Simulation summary

When orthorhombic Ge5Si3 [Pmm2, #25] is calculated with r2SCAN, the computed minimum direct band gap is 0.843 eV.
When cubic Be3Se4Zn [P-43m, #215] (+1.5% biaxial strain in (110), no Poisson relaxation) is calculated with LDA+SOC, the computed minimum direct band gap is 2.434 eV.